trigonal InGeTe3 (P-31m), +1% (0001) biaxial strain by r²SCAN+rVV10 => lattice constant a 7.223 Å, lattice constant c 7.168 Å, density 5.847 g/cm³, mean distance to the nearest neighbour 2.640 Å, shortest distance from Te to its first shell of neighbours 2.588 Å, longest distance from Te to its first shell of neighbours 2.588 Å
cubic Mo3Rh (Pm-3n) by HSEsol => density of states within about 0.2 eV of the Fermi level 0.746 states/eV per atom
moganite (SiO2), +1.6% (010) biaxial strain by MACE-MPA-0 (machine-learned potential) => energy relative to the unstrained cell 2.759 meV/atom, mean in-plane stress, positive in tension 2.257 GPa
orthorhombic CBr2S4 (Pna2_1) by r²SCAN+rVV10 => hole mass (harmonic mean over directions) 1.933 m_e
orthorhombic U2CoPtGa (Pmc2_1) by DFT-LDA => density of states within about 0.2 eV of the Fermi level 1.716 states/eV per atom, largest spin moment on one atom 0.000 μB
orthorhombic Ta3NbW2Ag2 (Pmm2) by MS-B86bl => density of states within about 0.2 eV of the Fermi level 0.848 states/eV per atom
trigonal NbW2S5Se (P3m1) by r²SCAN+rVV10 => volume 18.9 Å³/atom
orthorhombic CsRbLi2SSe (Amm2) by DFT (PBEsol) (remark: doubtful) => hole mass (harmonic mean over directions) 1.177 m_e
monoclinic BaSrNi2Rh4In8 (P2/m), keeping the BaSrIr2Rh4In8 lattice by r2SCAN meta-GGA => mean distance to the nearest neighbour 2.810 Å, mean distance from the Ni site to its 14 nearest neighbours 2.921 Å
orthorhombic FeC4O4 (Ibam), -1% uniaxial strain parallel to [100] by rev-vdW-DF2 => volume 13.9 Å³/atom
rhombohedral InGaMgO4 (R3m), -0.8% (0001) biaxial strain by revTPSS => mean electron effective mass 0.23 m_e
orthorhombic Cr2WCo5 (Cmmm) by DFT (PBEsol) (remark: without LO-TO splitting) => highest zone-center phonon frequency 280 cm-1
cubic SrVO3 by r²SCAN+SOC => density of states within about 0.2 eV of the Fermi level 0.294 states/eV per atom, largest spin moment on one atom 1.008 μB, largest orbital moment on one atom, in size 0.021 μB
trigonal Ni2PtCu4Al3 (P3m1), under 8 GPa pressure by DFT (PBEsol) => density of states within about 0.2 eV of the Fermi level 0.386 states/eV per atom
cubic TiRhCoCd (F-43m) by SevenNet-0 (machine-learned potential) => bulk modulus 151 GPa
MgTe (F-43m), -4.5% uniaxial strain along [111], other dimensions held by DFT (PBEsol) => onset of strong absorption (10 per μm) 3.542 eV, reflectance at 589 nm 21.44 %, refractive index at 589 nm 2.724, extinction coefficient at 589 nm 0.000, refractive index at 193 nm 1.532, extinction coefficient at 193 nm 2.543